We ran r2SCAN on r2SCAN+rVV10 geometries on an N atom (bonded to 2 C and Hf; one of 2 alike) of intact adsorbed Hf(NMe2)4 on AlN(0001) with 3/4 ML of F (1 ML = one per top-layer Al atom) (1.00 nm⁻² coverage) (remark: the slab has an unscreened polarization field; partly dissociated, with a bond stretched by over 18%; a bond of the surface opens) and found that its ground-state Bader charge of N is -1.29 e, its net Bader charge of the core-ionized nitrogen atom, core-hole charge included is -1.20 e and its Bader electrons gained by the adsorbate upon core-hole creation (overestimates the charge transfer) is 0.14.
We ran r2SCAN on r2SCAN+rVV10 geometries on a surface N atom (bonded to H and Si, and to V of the adsorbate; donating an H bond to N; level with the adsorbate-free surface's top heavy atom) beside the adsorbed product of the step N-H* + VOCl3 → N-VOCl2* + HCl on β-Si3N4(0001) surface with 6.0 NH2 and 6.0 NH groups per nm² (0.67 nm⁻² coverage) (remark: the product may have lower forms; less sure, as electrons probably drifted into a level that the hole pulls down) and found that its net Bader charge of the core-ionized nitrogen atom, core-hole charge included is -1.35 e.
When an N atom (bonded to 2 H and N, and to Hf of the surface) of intact adsorbed N2H4 on HfO2(001) (monoclinic, hydroxylated, bridging OH at 7.6 nm⁻²) (0.95 nm⁻² coverage) is calculated with r2SCAN on r2SCAN+rVV10 geometries, the ground-state Bader charge of N is -0.84 e, the net Bader charge of the core-ionized nitrogen atom, core-hole charge included is -0.95 e and the Bader electrons gained by the adsorbate upon core-hole creation (overestimates the charge transfer) is 0.22.
When an N atom (bonded to 2 H and C, and to Ru of the surface) of intact adsorbed (3-aminopropyl)triethoxysilane on clean (0001) surface of ruthenium (0.63 nm⁻² coverage) is calculated with r2SCAN on r2SCAN+rVV10 geometries, the ground-state Bader charge of N is -1.18 e, the net Bader charge of the core-ionized nitrogen atom, core-hole charge included is -1.30 e and the Bader electrons gained by the adsorbate upon core-hole creation (overestimates the charge transfer) is 0.54.
When a surface N atom (bonded to H and 3 Ti, and to Hf of the adsorbate; donating an H bond to I; 0.1 Å above the adsorbate-free surface's top heavy atom; one of 3 alike) beside intact adsorbed HfI4 on NH-terminated TiN(111) (1 ML of NH on the sites of the next N layer) (1.08 nm⁻² coverage) is calculated with r2SCAN on r2SCAN+rVV10 geometries (remark: an idealized termination), the ground-state Bader charge of N is -1.60 e and the net Bader charge of the core-ionized nitrogen atom, core-hole charge included is -1.42 e.
We ran r2SCAN on r2SCAN+rVV10 geometries on an N atom (bonded to 2 C and Zr; one of 2 alike) of intact adsorbed Zr(NMe2)4 on dried amorphous SiO2, with strained, exposed Si and 1.4 free OH per nm² (coverage 0.69 per nm²) (remark: one small patch, and a learned potential made the glass; the surface is metastable, as it has a lower form) and found that its ground-state Bader charge of N is -1.30 e, its net Bader charge of the core-ionized nitrogen atom, core-hole charge included is -1.21 e and its Bader electrons gained by the adsorbate upon core-hole creation (overestimates the charge transfer) is 0.14.
We ran r2SCAN meta-GGA on N on As's site next to Zn on Ga's site in zinc-blende GaAs (space group F-43m) (charge -1, atom: N with 3 Ga at 2.02 Å and 1 Zn at 2.12 Å, part of the defect) and found that its ground-state Bader charge of N is -1.37 e.
We ran r2SCAN on r2SCAN+rVV10 geometries on an N atom (bonded to H, N and C) of intact adsorbed benzotriazole on clean CoSi2(111) with the surface stacking sequence Si/Co/Si (0.91 nm⁻² coverage) and found that its ground-state Bader charge of N is -0.86 e, its net Bader charge of the core-ionized nitrogen atom, core-hole charge included is -0.99 e and its Bader electrons gained by the adsorbate upon core-hole creation (overestimates the charge transfer) is 0.87.
When an N atom (bonded to 3 Si) of intact adsorbed trisilylamine on bare (101) surface of anatase TiO2 (0.86 nm⁻² coverage) is calculated with r2SCAN on r2SCAN+rVV10 geometries (remark: at best metastable, as a reacted form is lower), the ground-state Bader charge of N is -2.29 e, the net Bader charge of the core-ionized nitrogen atom, core-hole charge included is -1.72 e and the Bader electrons gained by the adsorbate upon core-hole creation (overestimates the charge transfer) is 0.11.
When a complex of C substituting for N and antisite B on the N sublattice in h-boron nitride (experimental lattice constants, q = +1) is calculated with r2SCAN meta-GGA, the net atomic charge from Bader analysis for one N atom 2.6 Å from the center of the defect is -2.24 e, the net atomic charge from Bader analysis for one B atom 2.6 Å from the center of the defect is 1.82 e, the net atomic charge from Bader analysis for one N atom 3.2 Å from the center of the defect is -2.21 e, the N Bader charge averaged over 2 atoms located 3.3 Å from the center of the defect is -2.21 e, the net atomic charge from Bader analysis for one N atom 3.4 Å from the center of the defect is -2.22 e and the net atomic charge from Bader analysis for one N atom 3.6 Å from the center of the defect is -2.19 e.
When a surface N atom (bonded to H and Ga, and to Hf of the adsorbate; level with the adsorbate-free surface's top heavy atom) beside the adsorbed product of the step N-H* + Hf(NMe2)4 → N-Hf(NMe2)3* + HNMe2 on GaN(10-10) with one NH2 on each surface Ga atom and one H on each surface N atom (1.01 nm⁻² coverage) is calculated with r2SCAN on r2SCAN+rVV10 geometries (remark: the product may have lower forms), the ground-state Bader charge of N is -1.54 e and the net Bader charge of the core-ionized nitrogen atom, core-hole charge included is -1.31 e.